Computed values

At the BEEF-vdW level, Zn6S2Te3Se (space group P1) shows an orientationally averaged effective hole mass (harmonic average) of 0.270 m_0.
At the hybrid DFT (HSE06) level, Ta4Co5P5 (space group I-4) (at 4 GPa) (remark: doubtful) shows an orientationally averaged effective hole mass (harmonic average) of 1.483 m_0.
According to r2SCAN+D3(BJ), aluminum molybdenum oxide (Al6MoO12) (space group R-3) (remark: doubtful) has an orientationally averaged effective hole mass (harmonic average) of 1.018 m_0.
At the GLLB-SC level, cadmium mercury tin telluride (Cd2HgSnTe4) (space group P1) shows an orientationally averaged effective hole mass (harmonic average) of 0.406 m_0.
At the DFT (PBEsol) level, silver metaphosphate (space group R-3) (on the lattice of AgVO3) (remark: doubtful: the gap is so narrow that the bands may be inverted) shows an orientationally averaged effective hole mass (harmonic average) of 1.502 m_0.
According to DFT (r2SCAN), rubidium potassium telluride (RbKTe5) (space group Cm) has an orientationally averaged effective hole mass (harmonic average) of 0.354 m_0, a VRH shear modulus G of 7.68 GPa, a Hill-averaged Young's modulus of 19.84 GPa, a Poisson's ratio (Hill) of 0.292 and a polycrystalline longitudinal elastic wave velocity vl of 2.380 km/s.
According to r2SCAN+D3(BJ), CuNCO (space group P2_1/m) (remark: doubtful) has an orientationally averaged effective hole mass (harmonic average) of 1.564 m_0.
At the optB88-vdW level, lithium carbodiimide (space group I4/mmm) (-1% biaxial strain in the (001) plane) shows an orientationally averaged effective hole mass (harmonic average) of 1.126 m_0, a strain energy per atom of 0.503 meV per atom and a mean in-plane stress (negative in compression) of -0.692 GPa.
According to AM05, Mg4SSeTe2 (space group C2/m) has an orientationally averaged effective hole mass (harmonic average) of 0.300 m_0.
According to DFT-LDA, potassium vanadium nitride (KVN2) (space group Fd-3m) (remark: doubtful) has an orientationally averaged effective hole mass (harmonic average) of 0.253 m_0.
At the DFT (r2SCAN) level, bismuth scandate (space group R3m) shows an orientationally averaged effective hole mass (harmonic average) of 2.535 m_0.
At the rVV10 level, C18H10Cl2O2Se2 (space group P-1) (at 4 GPa) (remark: doubtful) shows an orientationally averaged effective hole mass (harmonic average) of 3.824 m_0.